First-principles data

HSE06 run on FeMnO₄ [Imma, orthorhombic] finished: ΔEf = -1.31 eV/atom
r²SCAN run on Co₃Ca₂O₈ [R3̄m, rhombohedral] finished: ΔEf = -1.82 eV/atom
PBE run on AlIrHo [Pnma, orthorhombic] finished: ΔEf = -0.96 eV/atom
r²SCAN run on SrPd2Ga2 [I4/mmm] finished: ΔEf = -0.74 eV/atom
r²SCAN+rVV10 run on Ca₄As₂O [I4/mmm, tetragonal] finished: ΔEf = -1.75 eV/atom
r²SCAN run on Lu₃Eu₃O₂N₄ [P4/mmm, tetragonal] finished: ΔEf = -2.21 eV/atom
r²SCAN run on Ru₂Cr₂Sr₄O₁₁ [I4mm, tetragonal] finished: ΔEf = -2.35 eV/atom
r²SCAN run on ordered Ba₀.₅Sr₀.₅ZrN₂ [R3̄m, rhombohedral] finished: ΔEf = -1.45 eV/atom